[vdW-DF3-opt1] Hf2TaS5Te in P3m1, #156, neutral S vacancy (site 4 of 5), cell size N_atoms = 36: DOS within ~0.4 eV of EF = 0.469 states/eV per atom
[r²SCAN] MnHgSe2 in R-3m, #166, (11-20) slab, 5.0 Å thick layer: E_vac − EF = 5.33 eV
[LDA+SOC] NbMoCo4 in P-3m1, #164: DOS within ~0.4 eV of EF = 1.544 states/eV per atom
[HSE] Pt8PdCu2 in P-1, #2, neutral B at an interstitial site, cell size N_atoms = 33: DOS within ~0.4 eV of EF = 0.679 states/eV per atom
[MS-PBEl] Sc3HfAl8 in Cm, #8, neutral Al vacancy (site 4 of 4), cell size N_atoms = 36: DOS within ~0.4 eV of EF = 0.561 states/eV per atom
[r2SCAN+D3(BJ)] ZrSnSe4 in Pmn21, #31: atomic volume = 26.3 Å³ per atom
[r²SCAN] SrAu4CuGa2 in R-3m, Li substituting for Cu, 1 in 4: DOS within ~0.4 eV of EF = 0.332 states/eV per atom
[PET-MAD-S 1.6+D3(BJ) (machine-learned potential)] BaLaCuSe3 in Pnma, Ca substituting for La, 1 in 8: substitution energy E_sub = 1.10 eV
[HLE17] Sc3AuAl2 in P4/mmm, #123, (110) slab, 4.8 Å thick layer: computed Eg = 0.00 eV
[mBEEF] Y2CuGa in P4/mmm, #123, (110) slab, 12.1 Å thick layer: DOS within ~0.2 eV of EF = 0.728 states/eV per atom
[HSE] SnGe11 in Pm, #6, neutral O at an interstitial site, 24-atom simulation cell, Sn-rich chemical potentials (remark: doubtful: it includes the strain energy of another functional's geometry): defect formation enthalpy ΔHf = -1.34 eV
[HSE] MgSc2Ir in Fm-3m, #225, (110) slab, 4.7 Å thick layer (remark: doubtful: it includes the strain energy of another functional's geometry): E_surf = 1.25 J/m²
[PET-OMat-S (machine-learned potential)] MgScIr2Ga2 in P-3m1: ΔHf = -0.61 eV/atom
[r²SCAN] NaHClBr in Cm, #8, (010) slab, 4.4 Å thick layer: E_vac − E_CBM = 1.78 eV
[HSE] Zr2Rh2In in P4/mbm, neutral In-on-Rh antisite, 30-atom cell: DOS within ~0.4 eV of EF = 0.468 states/eV per atom
[r²SCAN] Mg2Rh in P-62m, #189, (10-10) slab, 6.5 Å thick layer: mean nearest-neighbour distance = 2.627 Å, slab thickness between the outermost nuclei = 4.910 Å, shortest nearest-neighbor distance = 2.607 Å
[GGA-PBEsol] ZrPtSi in P31m, #157, Bi incorporated on the Si sublattice (next to 3 Pt and 6 Zr), site fraction 1/9: cell length a = 6.639 Å, c-axis lattice parameter = 3.919 Å, average distance from the dopant site to its 9 nearest neighbors = 2.837 Å, ΔV_atom/V_atom = 3.101 %
[PET-OMat-S (machine-learned potential)] TaPd3 in Pmmn, #59, (001) slab, 4.8 Å thick layer: E_surf = 1.60 J/m²
[GGA-PBEsol] ScIn4Ga3N8 in Cm, #8, Cd incorporated on the In sublattice (site 2 of 4), site fraction 1/8: substitution energy E_sub = 2.13 eV
[r²SCAN] Sr2Sn2Se3S in Cm: ΔHf = -1.42 eV/atom
[r²SCAN] TaSn2 in Fddd, (010) surface, 7.3 Å film: E_surf = 1.30 J/m²
[HSE] HfTi2SiC4 in P3m1, #156, (11-20) slab, 5.0 Å thick layer: E_surf = 2.00 J/m²
[MACE-MPA-0 (machine-learned potential)] TiPdAl in P63/mmc, #194, (10-10) slab, 11.5 Å thick layer: E_surf = 1.76 J/m²
[GGA-PBEsol] BaSrMg2Ag2 in Fmm2: DOS within ~0.4 eV of EF = 0.656 states/eV per atom, enthalpy of mixing ΔH_mix from the I4/mmm end members BaMgAg and SrMgAg = 0.775 meV per atom
[PET-MAD-S 1.6 (machine-learned potential)] In4Al4N2As5P in Cm, #8: bulk modulus B0 = 74 GPa
[GGA-PBEsol] SrCa2YPd in P4/mmm, #123, neutral interstitial Sr, pure-element reservoirs, 30-atom supercell: defect formation enthalpy ΔHf = 0.19 eV
[PBEsol+DMFT] Ca2MnPd3As4 in P-4m2, #115: maximum long-time d-shell magnetic moment in the paramagnetic phase = 3.658 μ_B, largest instantaneous d-shell moment m_inst = 3.793 μ_B
[r2SCAN+rVV10] Mg2MnO3 in Immm: maximum site-projected spin moment = 4.294 μ_B
[r2SCAN+SOC] NbVMo2B4 in Amm2, #38, (010) slab, 7.9 Å thick layer: DOS within ~0.2 eV of EF = 0.703 states/eV per atom
[MS-PBEl] MgHfSb in Fmmm, #69: atomic volume = 22.9 Å³ per atom
[GGA-PBEsol] 4H-Ag in P63/mmc, Bi substituting for Ag (site 1 of 2), 1 in 48: DOS within ~0.4 eV of EF = 0.270 states/eV per atom
[PBEsol+DMFT] KH4MnO2Cl3 in P-1, S substituting for O (site 2 of 2), 1 in 8: maximum long-time d-shell magnetic moment in the paramagnetic phase = 4.864 μ_B, largest instantaneous d-shell moment m_inst = 4.878 μ_B